Computed values

Crystal & Case & Functional & Remark & Change in standard Gibbs free energy at 25 °C [kJ/mol] \\
\hline
aqueous conversion of [CuI(H2O)4]⁺ (square pyramidal, doublet) to [CuI(H2O)3]⁺ (square planar, doublet) & atom balance closed with H2O(liq) & LC-ωPBE-D3(BJ)/SMD//B3LYP-D4 with no outer waters & not checked against measurements & 11.4 \\
aqueous conversion of [VO(C3H2O4)(OH)(H2O)2] (distorted octahedral, singlet, ligand bound by 2 carboxyl O) to [VO2(C3H3O4)(H2O)] (trigonal bipyramidal, singlet, ligand bound by 2 carboxyl O, protonated at carboxyl O) & balanced by liquid water; ligand, in any protonation state: malonate & LC-ωPBE-D3(BJ)/SMD//B3LYP-D4 with no outer waters & not checked against measurements & -6.8 \\